crystal & space group & case & theory & remark & result \\
\hline
Y4Sb3Te & Cmmm & - & HSE06 & doubtful: it includes the strain energy of another functional's geometry & formation energy -1.48 eV atom⁻¹ \\
Au2 Ba1 Mg1 & - & (11$\bar{2}$0)-oriented slab, about 14 Å thick (on the ordered crystal's own axes) & PBEsol & - & lattice constant a 6.099 Å; unit-cell parameter b 8.122 Å; mean distance to the closest neighbouring atom 2.885 Å; vertical distance between the top and bottom atoms 11.72 Å \\
Cr1 Mo3 N6 Ta2 & C2/m & - & MS-B86bl & doubtful: it includes the strain energy of another functional's geometry & formation energy -0.43 eV atom⁻¹ \\
Al1 Ni1 W1 & Cmmm & (010)-oriented surface, 14.7 Å film & r2SCAN & - & DOS within ~0.2 eV of E$_F$ 0.852 states/eV per atom \\
Mo1 Nb2 Se2 Te4 & P3m1 & P replacing Se (site 1 of 2), 1 in 8 & r2SCAN & doubtful: it includes the strain energy of another functional's geometry & energy of substitution 1.08 eV \\
PdSnSe3 & C2/m & neutral Pd vacancy, 30-atom cell & PBEsol & - & calculated largest energy gap near the Fermi level 0.566 eV; calculated HOMO-LUMO gap 0.000 eV \\
Ag1 La2 Si1 & P2$_1$/m & (010)-oriented surface, 6.6 Å film & r²SCAN+rVV10 & - & DOS within ~0.2 eV of E$_F$ 1.020 states/eV per atom \\
N2 P1 Sn1 Zr4 & P$\bar{6}$m2 & (11$\bar{2}$0)-oriented surface, 8.3 Å film & SevenNet-0 (machine-learned potential) & - & surface energy γ 1.37 J m-2 \\
As3 Ga3 Y10 & P$\bar{6}$2m & Hf replacing Y (8-fold site), 10% Hf & HISS & - & DOS within ~0.4 eV of E$_F$ 0.437 states/eV per atom \\
Ba1 Ni1 Si1 & P4/nmm & (100)-oriented surface, 10.0 Å film & PBEsol & - & surface energy γ 0.84 J m-2 \\
Al2 La1 Si1 Zn1 & I4mm & Hf replacing La, 1 in 9 & r2SCAN & - & energy of substitution 2.68 eV \\
Al2 C2 Ta1 & P6$_3$/mmc & neutral C vacancy, 40-atom cell & r2SCAN & doubtful: the average over energy may be far from the value at the Fermi level itself, and can even change the other way & DOS within ~0.4 eV of E$_F$ 0.233 states/eV per atom \\